DFT results

non-crystalline InGaZnO₄ formed by cooling at 3 kelvin per picosecond, O atom (bonded to 2 Ga and 1 Zn; 3.73 Å from the defect) at interstitial H (charge -1; as a hydroxyl; nearest metals Ga at 2.4 Å, In at 2.4 Å, Zn at 2.4 Å, In at 2.7 Å and Ga at 3.4 Å)
functional: HSE06 on r2SCAN geometries
remark: such values missed their lab check; a learned potential made the glass; metals trap two of the electrons, and in HSE06 such forms are almost never as stable as charge +1; includes a lasting rearrangement of the glass
oxygen-17 quadrupolar coupling C_Q: -3.69 MHz